Calculated properties

With r2SCAN+D3(BJ)-ATM, we obtain for ZrHf2O6 (Cm, no. 8) a harmonic mean of the directional hole effective masses of 2.620 mₑ.
With PBEsol, we obtain for B2 RhY (Pm-3m) (remark: without LO-TO splitting) a highest optical phonon frequency at Γ of 146 1/cm.
Calculations on CoPtSi4 (P4/mmm, no. 123) (at 12 GPa) with r2SCAN yield a bulk resistivity × MFP, c direction of 15.27 10⁻¹⁶ Ω m².
With PBEsol, we obtain for ordered CsCl0.5Br0.5 (P4/mmm, no. 123) a frequency of the lowest Γ-point optical mode (negative values denote imaginary frequencies) of 27.17 1/cm, an average electronic part of the relative permittivity of 2.572, a mean long-wavelength refractive index of 1.604 and a birefringence (ne − no) of -0.001.
Calculations on 2H-TaS2 (P63/mmc) (+3% uniaxial strain along [11-20], other dimensions held) with r2SCAN+D3(BJ) yield a mean distance to the closest neighbouring atom of 2.464 angstrom, a shortest center-to-vertex distance in the S coordination polyhedron of 2.464 angstrom and a longest S–neighbour distance in the first coordination sphere of 2.487 angstrom.
Calculations on Ga3BNAs3 (Amm2) with PBEsol yield a Debye temperature ΘD from the average sound velocity of 426.7 K.
Calculations on SrSn2S3 (P-3m1) with r2SCAN yield a theoretical density of 4.497 g/cc, a mean distance to the closest neighbouring atom of 2.950 angstrom, an a of 4.187 angstrom, a c of 10.24 angstrom and a ⟨d⟩ from the Sr site to its 6 NNs of 2.989 angstrom.
Calculations on Tl2SnTe (I-42d, no. 122) with r2SCAN yield a formation enthalpy of 0.00 eV per atom.
With r2SCAN, we obtain for CoB (I41/amd, no. 141) a ρ(300 K) of 47.3 μΩ·cm. When CoB (Pnma) is measured, the resistivity is 76 μΩ cm (298 K).
With PBEsol, we obtain for IrNi (Pmmn) a ρ(300 K) of 11.3 μΩ·cm.
With PBEsol, we obtain for NaFeO6I (P312, no. 149) an average volume per atom of 12.5 A^3/atom.
Calculations on Cd2Be2S3Se (R3m, no. 160) with PBEsol yield a frequency of the lowest Γ-point optical mode (negative values denote imaginary frequencies) of 33.10 1/cm, an average electronic part of the relative permittivity of 6.143 and a mean long-wavelength refractive index of 2.478.